DFT results

Q: What does PBE give for the (11-20) surface of CoAuIn4 [R-3m] (9.1 Å film)?
A: The density of states within about 0.2 eV of the Fermi level is 0.696 states/eV per atom.

Q: What does PBEsol give for the orthorhombic TaTiSi2(100) surface [Cmmm] (10.7 Å thin film)?
A: The density of states within about 0.2 eV of the Fermi level is 0.662 states/eV per atom.

Q: What does r2SCAN give for the (0001) surface of Mg3Sn [P63/mmc] (5.2 Å film) (remark: doubtful)?
A: The density of states within about 0.2 eV of the Fermi level is 0.521 states/eV per atom.

Task: estimate the PW91 result for the (0001) surface of hcp Pd [P63/mmc] (6.8 Å film).
Answer: density of states within about 0.2 eV of the Fermi level 2.396 states/eV per atom

Q: What does PBEsol give for the tetragonal Ca3Cu2O4Cl2(101) surface [I4/mmm] (3.8 Å thin film)?
A: The density of states within about 0.2 eV of the Fermi level is 0.298 states/eV per atom.

Task: estimate the r2SCAN result for HfMoN2 [P-6m2].
Answer: density of states within about 0.2 eV of the Fermi level 0.242 states/eV per atom and mean Fermi velocity 2.271 10⁵ m/s

Q: What does PBE give for the D019 YAl3(0001) surface (6.8 Å thin film)?
A: The density of states within about 0.2 eV of the Fermi level is 0.476 states/eV per atom.

Task: estimate the PBEsol result for cubic ZrC.
Answer: density of states within about 0.2 eV of the Fermi level 0.153 states/eV per atom and mean Fermi velocity 5.634 10⁵ m/s

Q: What does PBEsol give for a sheet of monoclinic HfPtS2Te2 [Pm] (layer count 2)?
A: The density of states within about 0.2 eV of the Fermi level is 0.254 states/eV per atom.

Q: What does PBE give for rhombohedral Mo2N [R-3m]?
A: The density of states within about 0.2 eV of the Fermi level is 0.557 states/eV per atom and the mean Fermi velocity is 4.167 10⁵ m/s.

Q: What does WC give for the Ag(111) surface (9.4 Å thin film)?
A: The density of states within about 0.2 eV of the Fermi level is 0.293 states/eV per atom.

Task: estimate the PBE result for the tetragonal CaMnSi(100) surface [P4/nmm] (3.9 Å thin film).
Answer: density of states within about 0.2 eV of the Fermi level 0.863 states/eV per atom, spin polarisation near the Fermi level -15.00 % and largest spin moment on one atom 3.120 μB

Task: estimate the LDA+SOC result for the W(110) surface (6.7 Å thin film).
Answer: density of states within about 0.2 eV of the Fermi level 0.889 states/eV per atom

Task: estimate the PBE result for orthorhombic IrNi2Au [Pmmm].
Answer: density of states within about 0.2 eV of the Fermi level 1.478 states/eV per atom, mean Fermi velocity 2.057 10⁵ m/s, spin polarisation near the Fermi level -1.43 %, shear modulus (Hill average) 73.65 GPa, Young's modulus (Hill average) 196.2 GPa and largest spin moment on one atom 0.321 μB

Q: What does PBE give for CoMoS2Se2 [Cm]?
A: The density of states within about 0.2 eV of the Fermi level is 0.684 states/eV per atom.

Q: What does WC give for a (10-10) film of Ti (about 13 Å thick, with Al for the outermost Ti)?
A: The density of states within about 0.2 eV of the Fermi level is 0.974 states/eV per atom.

Q: What does r²SCAN+SOC give for orthorhombic HfTiB2 [Pmn21]?
A: The density of states within about 0.2 eV of the Fermi level is 0.449 states/eV per atom.

Q: What does r²SCAN+D3(BJ)-ATM give for ZrGa2-type TiAl2?
A: The density of states within about 0.2 eV of the Fermi level is 0.390 states/eV per atom.

Q: What does PBEsol give for the FeB-type TiSi(001) surface (10.0 Å thin film)?
A: The density of states within about 0.2 eV of the Fermi level is 0.866 states/eV per atom.

Q: What does PBE+rVV10L give for the TiN(001) surface (4.3 Å thin film)?
A: The density of states within about 0.2 eV of the Fermi level is 0.589 states/eV per atom.

Task: estimate the PBEsol result for the rocksalt InN(110) surface [Fm-3m] (6.6 Å thin film).
Answer: density of states within about 0.2 eV of the Fermi level 0.186 states/eV per atom

Q: What does revPBE give for a (10-10) film of TaN (≈7 Å thick, Ta → Nb substitution at the outermost Ta sites)?
A: The density of states within about 0.2 eV of the Fermi level is 0.414 states/eV per atom.

Task: estimate the WC result for rocksalt YBi.
Answer: density of states within about 0.2 eV of the Fermi level 0.152 states/eV per atom and mean Fermi velocity 7.017 10⁵ m/s

Task: estimate the r²SCAN+rVV10 result for a (11-20) film of CoFe (about 9 Å thick) (remark: doubtful: a missing or small moment may come from starting with too little spin, or none).
Answer: density of states within about 0.2 eV of the Fermi level 2.265 states/eV per atom